At the DFT-r2SCAN level, Ca5Au4Al (P4/mmm) shows a DOS near E<sub>F</sub> (about ±0.2 eV) of 0.641 states/eV per atom.